Simulation summary

crystal	space group	method	remark	result
PtCo4Pd	P2/m	r2SCAN+rVV10	-	DOS near EF (about ±0.2 eV) 0.764 states/eV per atom; DOS spin polarization near EF -58.98 %; highest spin moment of any atom 2.032 Bohr magnetons
orthorhombic Ga2Al2PSb3	Fmm2, orthorhombic	PET-OMat-S (machine-learned potential)	-	polycrystalline transverse sound velocity 2.668 km/s; Debye temperature from elastic constants 292.2 K
tetragonal Ti6ReMoNi4	I4/mmm, tetragonal	SOGGA	-	theoretical bandgap 0.0 eV
orthorhombic PtIr	Pmmn, orthorhombic	SCAN	-	cell volume per atom 14 Å³ per atom
rhombohedral ordered Rb0.8K0.2H	R-3m, rhombohedral	HSE06	-	theoretical direct band gap 3.979 eV
trigonal AgLiZnTe2	P3m1, trigonal	CAM-B3LYP	-	theoretical direct band gap 3.894 eV
AgNaSn2I6	R3	SCAN+rVV10	-	mh* (harmonic average over directions) 0.474 m₀
SnGe	P-6m2	r2SCAN	-	length of lattice vector a 4.324 angstrom; lattice constant c 14.22 angstrom; theoretical density 5.519 g cm⁻³; avg. NN distance rNN 2.608 angstrom
trigonal In5GaP4As2	P3m1, trigonal	PET-MAD-S 1.6 (machine-learned potential)	-	lowest Γ-point phonon frequency excluding acoustic modes (imaginary reported as negative) 31.26 cm⁻¹; mean phonon thermal conductivity κph at a temperature of 300 K 20.67 W/m·K; lattice thermal conductivity perpendicular to the c axis at 300 K 21.34 W/m·K; c-axis lattice thermal conductivity at 300 K 19.33 W/m·K; isotopically pure lattice thermal conductivity κ_pure at 300 K, averaged over x, y and z 20.75 W/m·K
tetragonal TiPt4Al3	I4/mmm, tetragonal	r2SCAN+SOC	-	cell volume per atom 15 Å³ per atom
Ca2AuZn3	R-3m	HSEsol+SOC	-	theoretical bandgap 0.0 eV
orthorhombic ordered Sc0.75Ga0.25N	Cmmm, orthorhombic	HSE03	-	cell volume per atom 11 Å³ per atom
tetragonal KLiAl2Si2	P4mm, tetragonal	LDA	-	ΔHf -0.1 eV per atom
tetragonal Ti5In	P4/mmm, tetragonal	HSE06	doubtful: it includes the strain energy of another functional's geometry	ΔHf 0.0 eV per atom
orthorhombic Gd2CoIr5Pt4	Immm, orthorhombic	PBEsol	-	average bond length from Co to its 8 closest atoms 2.563 angstrom
Al5B2P2As5	R3m	PBEsol	-	cell volume per atom 19 Å³ per atom